DFT results

ScSbTe (space group I4/mmm), (100) surface, 4.1 Å film / PBEsol / electron affinity 4.23 eV
Mg$_{2}$SeI$_{2}$, Te-on-Se substitution in a sheet, 1 of 9 replaced / vdW-DF3-opt1 / electron affinity 3.79 eV
tetragonal RbCl$_{2}$(100) surface (space group #139), d$_{slab}$ = 6.7 Å / LDA / electron affinity 3.61 eV
hexagonal La$_{2}$Ni$_{2}$AsP(11$\bar{2}$0) surface (space group #187), d$_{slab}$ = 4.1 Å / HSE06 (remark: doubtful: this k-mesh is coarse for a metal) / electron affinity 2.75 eV
orthorhombic ordered InSe$_{0.5}$S$_{0.5}$(110) surface (space group #31), d$_{slab}$ = 11.4 Å / HSE06 / electron affinity 4.66 eV
CdCl2-type cobaltous chloride, 2D sheet, 2L / rev-vdW-DF2 / electron affinity 6.27 eV
monoclinic strontium titanium trioxide(010) surface (space group #11), d$_{slab}$ = 3.8 Å / PBEsol / electron affinity 1.65 eV; vs measured: SrTiO3 (Pm-3m): electron affinity = 3.9 eV
Hf$_{3}$ZrTiSe$_{10}$, 2D sheet / vdW-DF-cx / electron affinity 5.40 eV
orthorhombic germanous oxide (space group #29), 2D sheet, 2L / HSE06 / electron affinity 2.63 eV
orthorhombic MgHf$_{2}$O$_{5}$(001) surface (space group #63), d$_{slab}$ = 5.2 Å / PBEsol / electron affinity 2.20 eV
rhombohedral Cd$_{2}$Zn$_{3}$STe$_{4}$(11$\bar{2}$0) surface (space group #160), d$_{slab}$ = 4.3 Å / LDA / electron affinity 3.39 eV
monoclinic Ga$_{4}$NP$_{2}$As(010) surface (space group #8), d$_{slab}$ = 5.6 Å / r2SCAN+D4 / electron affinity 4.62 eV
trigonal cesium nonachlorodibismuthate(10$\bar{1}$1) surface (space group #150), d$_{slab}$ = 10.8 Å / N12-SX / electron affinity 2.75 eV
Bi4S5Se (space group C2/m), (010) surface, 4.0 Å film / PBEsol / electron affinity 4.18 eV
CdHgSSe (space group Pmn21), (100) surface, 10.6 Å film / HSE06 / electron affinity 4.38 eV
monoclinic WMoS$_{3}$Se (space group #8), 2D sheet, 2L / r2SCAN+D3(BJ)-ATM (remark: doubtful) / electron affinity 4.77 eV
Hf4ZrSe10 (space group C2/m), sheet, 2 layers / r²SCAN / electron affinity 5.03 eV
BaIrSbO6 (space group P312), (11-20) surface, 8.0 Å film / GAM / electron affinity 5.32 eV
cubic NH$_{4}$At(110) surface (space group #215), d$_{slab}$ = 9.2 Å / HISS / electron affinity 2.12 eV
monoclinic Ti$_{2}$Te$_{3}$(010) surface (space group #12), d$_{slab}$ = 3.7 Å / r²SCAN / electron affinity 4.63 eV
orthorhombic yttrium monoaluminate(010) surface (space group #26), d$_{slab}$ = 11.3 Å / vdW-DF / electron affinity 2.32 eV
monoclinic BaAgSbSe$_{3}$(001) surface (space group #11), d$_{slab}$ = 9.0 Å / optPBE-vdW / electron affinity 4.12 eV
tetragonal SrCaSb(100) surface (space group #139), d$_{slab}$ = 9.7 Å / TASK / electron affinity 1.77 eV
monoclinic In$_{3}$AlN$_{3}$P(010) surface (space group #8), d$_{slab}$ = 7.1 Å / HLE16 / electron affinity 4.51 eV
PbSnSe2 (space group Cmmm), (001) surface, 15.1 Å film / r²SCAN / electron affinity 3.65 eV
Th$_{2}$S$_{2}$SeH$_{2}$, 2D sheet / r2SCAN+D4 / electron affinity 4.38 eV
chalcopyrite MgSnSb$_{2}$(110) surface, d$_{slab}$ = 6.9 Å / LDA / electron affinity 4.69 eV
monoclinic BiIn$_{2}$Sb$_{3}$Te$_{9}$ (space group #8), 2D sheet, 1-layer slab / rVV10 / electron affinity 4.90 eV
LaH2Cl, neutral Cl vacancy in a sheet, 72-atom cell / vdW-DF2 (remark: doubtful) / electron affinity 4.17 eV
Pt3SeS5, sheet / HISS (remark: doubtful) / electron affinity 4.09 eV
trigonal CaMg$_{2}$PBi(11$\bar{2}$0) surface (space group #156), d$_{slab}$ = 8.9 Å / r²SCAN / electron affinity 3.09 eV
trigonal Ag$_{2}$HfCl$_{6}$ (space group #162), 2D sheet, 4L / LDA (remark: doubtful: the cell may not be fully relaxed) / electron affinity 4.80 eV